Simulation summary

We ran HSE06 on a self-trapped hole center in the peroxide configuration (q = +2) in amorphous In-Ga-Zn oxide (1:2:1 cation ratio) (on atoms within a few Å of an O site at the top of the valence band, originally bonded to Ga at 1.88 Å, Zn at 1.95 Å, Zn at 2.00 Å, Zn at 2.08 Å, Fermi level at the conduction band minimum, against the perfect film) (remark: a learned potential made the glass; not checked against measurements, and a related check on crystals missed; one site in one model) and found that its energy of formation for charge state +2 is 3.34 eV.